[r²SCAN] orthorhombic ZnMg2O3 [#36], (100)-oriented surface, 9.8 Å slab: electron affinity = 2.6 eV
[WC] rhombohedral AgSr2O2Br [#166], (11-20)-oriented surface, 8.0 Å slab: electron affinity = 1.3 eV
[r²SCAN+rVV10] tetragonal WGaInO6 [#113], (100)-oriented surface, 9.4 Å slab: electron affinity = 5.6 eV
[HISS] monoclinic GaIn4PSb4 [#8], (010)-oriented surface, 4.5 Å slab: electron affinity = 3.6 eV
[LDA] monoclinic SnTeS4 [#12], 2D sheet, 3 layers thick: electron affinity = 5.4 eV
[rev-vdW-DF2+U] Th2S2SeH2, Ce_Th defect in a sheet, doped with 12.5% cerium (remark: doubtful): electron affinity = 5.9 eV
[PBEsol] monoclinic V2MgSe4 [#12], (010)-oriented surface, 6.8 Å slab: electron affinity = 4.7 eV
[BEEF-vdW] monoclinic Hg3SSe2 [#9], (010)-oriented surface, 19.3 Å slab: electron affinity = 5.5 eV
[HSE12] monoclinic BiAgBaS3 [#11], (100)-oriented surface, 8.2 Å slab: electron affinity = 4.4 eV
[AM05] trigonal AlCaSiH [#156], (11-20)-oriented surface, 10.3 Å slab: electron affinity = 3.7 eV
[HSE12] rhombohedral ZnCaPH [#166], (11-20)-oriented surface, 9.9 Å slab: electron affinity = 2.5 eV
[r²SCAN+rVV10] trigonal Zn2HgSe2Te [#156], (11-20)-oriented surface, 6.3 Å slab: electron affinity = 4.0 eV
[HLE16] monoclinic SnHf3S8 [#10], 2D sheet, 2 layers thick: electron affinity = 7.0 eV
[PBEsol] orthorhombic CdCaBaPAs [#36], (110)-oriented surface, 12.7 Å slab: electron affinity = 2.1 eV
[rev-vdW-DF2] orthorhombic PtS2 [#61], 2D sheet, 1-layer slab: electron affinity = 4.0 eV
[LDA] monoclinic Ga4TeS3 [#8], 2D sheet, 2 layers thick (remark: doubtful): electron affinity = 3.8 eV
[r²SCAN] monoclinic Cu2TeSe3 [#9], (010)-oriented surface, 11.4 Å slab: electron affinity = 4.5 eV
[r²SCAN+D3(BJ)-ATM] triclinic NbCuO3 [#2], (010)-oriented surface, 13.5 Å slab: electron affinity = 4.1 eV
[r²SCAN+D3(BJ)] rhombohedral ZnCd4Se5 [#160], (11-20)-oriented surface, 4.2 Å slab: electron affinity = 3.7 eV
[PBEsol] rhombohedral HfPbO3 [#148], (11-20)-oriented surface, 5.6 Å slab: electron affinity = 2.5 eV
[HSE06] InScS2, slab model of the (11-20) surface, thickness ≈ 7 Å, indices referred to the ordered cell: electron affinity = 3.8 eV
[HSE06+D3] AsSBr [P21/m], sheet, 2 layers: electron affinity = 4.6 eV
[HSE06] monoclinic Sc2Se3 [#11], (100)-oriented surface, 13.0 Å slab: electron affinity = 5.3 eV
[HSE06+D3(BJ)] FeOCl-type ZrNCl, 2D sheet, 1-layer slab: electron affinity = 4.2 eV
[HSE06] Ga8Te3Se5, As_Se defect (site 1 of 5) in a sheet, doped with 10% arsenic (remark: doubtful): electron affinity = 5.3 eV
[WC] tetragonal Rb2PBr5 [#107], (100)-oriented surface, 19.3 Å slab: electron affinity = 3.3 eV
[PBEsol] orthorhombic PtK2Sb2 [#63], (010)-oriented surface, 14.5 Å slab: electron affinity = 2.3 eV
[r²SCAN] rhombohedral BeK4P2 [#166], (11-20)-oriented surface, 11.0 Å slab: electron affinity = 1.7 eV
[HSE06] YBr3, neutral Br_Y defect in a sheet, supercell size: 32 atoms: electron affinity = 6.8 eV
[r²SCAN] monoclinic CrLaOSe2 [#12], (010)-oriented surface, 7.7 Å slab: electron affinity = 3.5 eV
[HISS] monoclinic MnLi2TeO6 [#5], (100)-oriented surface, 4.7 Å slab: electron affinity = 4.2 eV
[PBEsol] tetragonal AlInSc2N4 [#99], (110)-oriented surface, 8.9 Å slab: electron affinity = 3.0 eV